{"formula": "VSn3Se8", "sg": "P-3m1", "case": "-1.5% biaxial strain in the (0001) plane", "xc": "rev-vdW-DF2", "net magnetic moment μ [μB/atom]": 0.1}
{"formula": "Fe6Si", "sg": "R-3m", "case": "at 5 GPa", "xc": "LDA", "net magnetic moment μ [μB/atom]": 1.6}
{"formula": "Cu2CoGeTe4", "sg": "I-42m", "xc": "r2SCAN", "remark": "not the ground state", "net magnetic moment μ [μB/atom]": 0.3}
{"formula": "PuPt2Si2", "sg": "P4/nmm", "case": "+1.5% biaxial strain in the (001) plane", "xc": "PBEsol+SOC", "remark": "not the ground state", "net magnetic moment μ [μB/atom]": 1.0}
{"formula": "CuFeBr2I2", "sg": "C2", "xc": "HSE06", "net magnetic moment μ [μB/atom]": 0.0}
{"formula": "Hf2FeN", "sg": "R-3m", "xc": "HSE06", "net magnetic moment μ [μB/atom]": 0.4}
{"formula": "Ni2Fe2Co2Pd", "sg": "Cm", "case": "R3m order with 0% unlike pairs", "xc": "HSE06", "remark": "doubtful: the cells may be in different spin or electronic states, so their differences needn't come from the stated change", "net magnetic moment μ [μB/atom]": 1.7}
{"formula": "alpha-nickel molybdate", "case": "+1.6% biaxial strain in the (100) plane", "xc": "HSE06", "net magnetic moment μ [μB/atom]": 0.3}
{"formula": "MgNiO2", "sg": "Pmmm", "xc": "HSE06", "net magnetic moment μ [μB/atom]": 0.0}
{"formula": "Sr2CuWO6", "sg": "C2/m", "xc": "HSEsol", "net magnetic moment μ [μB/atom]": 0.1}
{"formula": "Eu2BiSb2", "sg": "Immm", "case": "+2% uniaxial strain along [010], other dimensions held", "xc": "BEEF-vdW", "net magnetic moment μ [μB/atom]": 2.7}
{"formula": "Ti5Co4Al", "sg": "P4/mmm", "xc": "PBEsol", "net magnetic moment μ [μB/atom]": 0.2}